Calculations on K₅BrO₆ in C2/m, No. 12 with DFT-r2SCAN yield an electron effective mass of 0.67 m_e.